Simulation summary

Crystal	Symmetry	Functional	e-ph coupling parameter λ from the r²SCAN meta-GGA
VW<sub>3</sub>	Fm-3m	linear response in r2SCAN	0.18